DFT results

[MoCl4(H2O)2]⁻(aq), six-coordinate octahedral, total spin 3/2 by ωB97M-V/SMD//B3LYP-D4 with 12 explicit outer waters → summed IAO partial charge of the outer waters 0.03 e
low-density non-crystalline InGaZnO4 (mass density 5.24 g/cm³), O atom (bonded to 1 Ga and 2 Zn; 3.41 Å from the defect) at an O vacancy holding one H (charge -1; as H on metal; the missing O was bonded to 2 Ga and 1 Zn; nearest metals Ga at 1.8 Å, Ga at 1.9 Å, Zn at 2.4 Å, Zn at 3.1 Å and Zn at 3.3 Å) by LAK on r2SCAN geometries (remark: such values missed their lab check; a learned potential made the glass; metals trap two of the electrons, and in HSE06 such forms are almost never as stable as charge +1) → NQCC C_Q for ¹⁷O 4.26 MHz
orthorhombic C2Cl5La4 in Immm, structure optimized with r2SCAN, axes chosen so that c > b > a by LAK + Boltzmann transport with a constant relaxation time (remark: the same calculation in r2SCAN missed its lab check on Hall coefficients for a constant mean free path; without dispersion, so weakly bound layers or chains may lie too far apart; a component's sign depends on the scattering that is assumed; may not be converged; so anisotropic that a polycrystal's value can lie far from the mean; numerically unsure, as it hardly conducts in one direction) → weak-field ordinary Hall coefficient at 295 K with the magnetic field along the a axis -41.5 ×10⁻¹⁰ m³/C, ordinary Hall effect (OHE) coefficient in a weak b-axis magnetic field at 295 K (negative for electrons) -21.2 ×10⁻¹⁰ m³/C, low-field ordinary Hall coefficient R_H at 295 K for B ∥ c -20.4 ×10⁻¹⁰ m³/C, ordinary Hall coefficient R_0 in the weak-field limit at 295 K, averaged over directions (negative for electron-like carriers) -27.7 ×10⁻¹⁰ m³/C
the aqueous cleavage of the Si-O bond of SiF3-OSO2OH (a cluster model of SiO2 in sulfuric acid) by acid hydrolysis with H3O⁺, 3 further explicit waters, etchant at 1 mol/L, associative path by LC-ωPBE-D3(BJ)/SMD//B3LYP-D4 (remark: this method missed its lab check; probably too high, as the hydronium must stay beside the bond) → free energy of the Si–O bond-breaking transition state TS4 relative to the isolated reactants at 25 °C 12.0 kJ/mol, ΔG_PC relative to isolated reactants (T = 25 °C) -4.3 kJ/mol